Simulation summary

| Formula | Symmetry | Theory | Remark | ΔE_mix vs. P4/mmm Sr2HfTiO6 and P4/mmm Pb2HfTiO6 [meV/atom] |
|---|---|---|---|---|
| TiHfPbSrO6 | Pmmm | DFT (PBE) | doubtful: it includes the strain energy of another functional's geometry | -0.923 |